First-principles data

Co₄PdNi(010) surface (Amm2, #38), 3.8 Å film by DFT (PBEsol) -> surface energy 2.59 J/m2